formula  case  functional  remark  result
SiOCH, modeled as methylated amorphous SiO2 with 2.8 Si-CH3 and 1.4 OH per nm²  reaction O-[C3H9Si]* + Al(iBu)3 → O-Al(iBu)2* + [C3H9Si]iBu (Al(iBu)3 = triisobutylaluminium) at a full inhibitor layer of (dimethylamino)trimethylsilane (bound by SiMe3(NMe2) + H* → SiC3H9* + C2H7N; 0.7 per nm²), 1.45 nm² cell  optB88-vdW//r2SCAN+rVV10  not checked against measurements; one patch of a glass that a learned potential made; the slab may have a lower form  ETS − E(separated reactants) 0.78 eV; ETS − EIS, with the adsorbed state as initial state (IS) 1.99 eV; reaction energy from the separated reactants to the adsorbed products -1.56 eV; overall reaction energy, separated reactants to separated products -0.80 eV
clean (111) surface of copper  reaction HfI4 → HfI3* + I* at a full inhibitor layer of butylphosphonic acid (bound by BuPO3H2 → PC4H10O3* + ½ H2; 5.4 per nm²), 1.48 nm² cell  rev-vdW-DF2//r2SCAN+rVV10  not checked against measurements; a higher saddle may lie on the way; a surface atom is drawn up, over an unknown barrier; an inhibitor lifts off the surface, over an unknown barrier; an unconfirmed saddle; includes a rearrangement of the surface; the inhibitors move aside, over an unknown barrier  ETS − E(separated reactants) -0.04 eV; ETS − EIS, with the adsorbed state as initial state (IS) 0.30 eV; ΔETS, inhibited minus uninhibited surface, each at its best site 1.93 eV
(2×1)-O/W(110) with 1/2 ML of O at 3-fold sites  reaction Ru(EtCp)2 → C14H17Ru* + H* (by C-H scission, on the surface's metal atoms; Ru(EtCp)2 = bis(ethylcyclopentadienyl)ruthenium) at a full inhibitor layer of aniline (bound by aniline → C6H6N* + ½ H2; 3.5 per nm²), less one molecule per cell,, 1.70 nm² cell  rev-vdW-DF2//r2SCAN+rVV10  not checked against measurements  ETS − E(separated reactants) 0.34 eV; ETS − EIS, with the adsorbed state as initial state (IS) 1.32 eV; ΔETS, inhibited minus uninhibited surface, each at its best site 0.59 eV; reaction energy from the separated reactants to the adsorbed products -0.67 eV
Ru(0001), with a quarter layer of O in hcp hollows (2×2)  reaction Ru(EtCp)2 → C14H17Ru* + H* (by C-H scission, with the H going to the surface's O; Ru(EtCp)2 = bis(ethylcyclopentadienyl)ruthenium) at a full inhibitor layer of aniline (bound by aniline → C6H6N* + ½ H2; 4.0 per nm²), less one molecule per cell,, 1.76 nm² cell  rev-vdW-DF2//r2SCAN+rVV10  not checked against measurements; an unconfirmed saddle  ETS − E(separated reactants) 0.50 eV; ETS − EIS, with the adsorbed state as initial state (IS) 1.14 eV; ΔETS, inhibited minus uninhibited surface, each at its best site 1.07 eV
aminated monoclinic HfO2(001), with 3.8 bridging NH2 and 3.8 bridging OH per nm²  reaction MoF6 → MoF5* + F*, 1.06 nm² cell  r2SCAN+rVV10  this method missed its lab check on barriers; other bonds change too; the slab has a lower form  ETS − E(separated reactants) -1.25 eV
pristine TiN(100)  reaction [C7H5O2]* + Ru(tmm)(CO)3 → [C7H5O2]Ru(tmm)(CO)2* + CO (Ru(tmm)(CO)3 = tricarbonyl(trimethylenemethane)ruthenium) at a full inhibitor layer of benzoic acid (bound by PhCOOH → C7H5O2* + ½ H2; 5.6 per nm²), less one molecule per cell,, 1.78 nm² cell  rev-vdW-DF2//r2SCAN+rVV10  not checked against measurements; from a constrained structure, not a true saddle  ETS − E(separated reactants) 7.11 eV; ETS − EIS, with the adsorbed state as initial state (IS) 7.44 eV